Calculated properties

Compound & Space group & Theory & Formation energy [eV per atom] \\
\hline
monoclinic CaLa$_{3}$Mg$_{5}$ & Pm & r2SCAN & -0.10 \\